{"compound": "P4/mmm FePt(100) on P-421m BaSe3(101)", "method": "r²SCAN+rVV10", "minimum distance across the interface d_min [Å]": 2.33, "interfacial dipole shift [eV]": -0.359}
{"compound": "NaScO2(0001) on an YFeO3(110) substrate", "method": "r²SCAN+rVV10 with HSE06 band edges", "valence band discontinuity ΔE_v (positive if higher in the film) [eV]": -0.485, "conduction band discontinuity ΔE_c (positive if higher in the film) [eV]": 1.67}
{"compound": "NiAl(110)/rock salt-type MgO(001)", "method": "r²SCAN+rVV10", "remark": "this method failed a lab check: a work of adhesion's change between two substrates", "W_sep [J/m²]": 0.680, "work of adhesion W_ad (at most 2γ_metal) [J/m²]": 0.675, "contact angle [°]": 131}
{"compound": "CuC2S2O6F6 bilayer", "method": "r²SCAN+rVV10", "remark": "this method failed a lab check: normal stiffness", "interfacial normal stiffness [GPa/nm]": 50.2}
{"compound": "Ag on GaP(001)", "method": "r²SCAN", "interface energy per unit area [J/m²]": 1.05}
{"compound": "ZnAl2O4(100) on a ZnGa2O4(100) substrate, fit 2", "method": "r²SCAN+rVV10 with HSE06 band edges", "valence band discontinuity ΔE_v (positive if higher in the film) [eV]": 0.216, "conduction band discontinuity ΔE_c (positive if higher in the film) [eV]": 1.84}
{"compound": "CoMn", "space_group": "Pm-3m", "method": "r²SCAN", "theoretical density [g/cm^3]": 8.25, "energy above the lowest-energy combination of other phases [meV per atom]": 71, "cohesive energy [eV atom⁻¹]": 4.10, "density of states at the Fermi energy [per eV per atom]": 0.74}
{"compound": "ScPd3(100)/WC(10-10) junction", "method": "r²SCAN+rVV10", "W_sep [J/m²]": 4.43, "minimum distance across the interface d_min [Å]": 2.19, "junction contact potential [eV]": -1.39}
{"compound": "Au(111)/scheelite-type PbWO4(101)", "method": "r²SCAN+rVV10", "remark": "this method failed a lab check: a work of adhesion's change between two substrates", "W_sep [J/m²]": 0.530, "work of adhesion W_ad (at most 2γ_metal) [J/m²]": 0.530, "contact angle [°]": 125}
{"compound": "ZnMg2S3", "space_group": "Cc", "method": "r²SCAN+rVV10", "magnetic moment per atom [Bohr magnetons per atom]": 0.00}
{"compound": "LaPd3(110)/SrP(10-10) junction", "method": "r²SCAN+rVV10", "minimum distance across the interface d_min [Å]": 2.30, "interfacial dipole shift [eV]": 1.46}
{"compound": "TmAu(100)/FeNi3(100) junction, fit 3", "method": "r²SCAN+rVV10", "W_sep [J/m²]": 3.96, "minimum distance across the interface d_min [Å]": 2.74, "junction contact potential [eV]": -1.09}
{"compound": "monoclinic HfZrO4(001) [ferroelectric hafnia (100)]/CdCN2(01-12) junction", "method": "r²SCAN+rVV10", "W_sep [J/m²]": 0.995, "minimum distance across the interface d_min [Å]": 2.16, "interfacial dipole shift [eV]": 0.920}
{"compound": "Li(110)/Sr3GeO(100) junction", "method": "r²SCAN+rVV10", "minimum distance across the interface d_min [Å]": 1.89, "interfacial dipole shift [eV]": 1.46}
{"compound": "NdCd(100)/TiN(100) junction", "method": "r²SCAN+rVV10", "W_sep [J/m²]": 1.71, "minimum distance across the interface d_min [Å]": 2.50, "junction contact potential [eV]": 0.113}
{"compound": "Co2B(101)/SrZrN2(10-14) junction", "method": "r²SCAN+rVV10", "remark": "this method failed a lab check: work of separation", "W_sep [J/m²]": 2.26}
{"compound": "In0.0625Al0.8125Ga0.125N–Ga0.9375Al0.0625N heterointerface on GaN(0001)", "method": "HSE06 + SOC", "conduction band discontinuity ΔE_c (positive if higher in the second layer) [eV]": -0.707, "calculated band gap of the first layer [eV]": 4.46, "calculated band gap of the second layer [eV]": 3.35}
{"compound": "Al(110)/BaMg2Bi2(10-11) junction, fit 4", "method": "r²SCAN+rVV10", "remark": "this method failed a lab check: work of separation", "W_sep [J/m²]": 0.779}
{"compound": "Pt3Ge(112)/Mg2NF(101) junction", "method": "r²SCAN+rVV10", "remark": "this method failed a lab check: work of separation", "W_sep [J/m²]": 1.79}
{"compound": "V3B2(100) on top of ZnSnF6(01-12)", "method": "r²SCAN+rVV10 with HSE06 band edges", "remark": "this method failed a lab check: a barrier's change between two metals on one substrate", "n-type barrier height [eV]": 0.235, "p-type barrier height [eV]": 6.09}
{"compound": "I4/mmm Li2CN2(101) on P-1 Mg2V2O7(001)", "method": "r²SCAN+rVV10 with HSE06 band edges", "valence band discontinuity ΔE_v (positive if higher in the film) [eV]": 2.24, "conduction band discontinuity ΔE_c (positive if higher in the film) [eV]": 2.94}
{"compound": "ZrAl3(001)/BeO(10-10) junction", "method": "r²SCAN+rVV10", "minimum distance across the interface d_min [Å]": 2.45, "interfacial dipole shift [eV]": 0.808}
{"compound": "In2Se3-oct on arsenene", "method": "r²SCAN+rVV10", "E_bind [meV/Å²]": 12.9, "interface spacing [Å]": 3.49, "dipole-induced potential step at the interface [eV]": 0.220}
{"compound": "Au(001) on BaO-ended BaZrO3(001) (cubic perovskite structure)", "method": "r²SCAN+rVV10", "equilibrium interface separation d_eq [Å]": 2.67}